DFT results

1. La2Sc2InN5 [C2/m, monoclinic]: PET-OMat-S (machine-learned potential) (remark: without LO-TO splitting) maximum zone-center phonon frequency (no LO-TO splitting) 549 1/cm
2. RuFeAl2 [P4/mmm, tetragonal]: PBE unit-cell edge length a 2.957 Å, lattice parameter c 5.883 Å, ρ_calc 6.810 g/cc, average distance from each atom to its closest neighbor 2.545 Å, d_min(Fe–first shell) 2.533 Å, longest Fe bond length in the first coordination shell 2.533 Å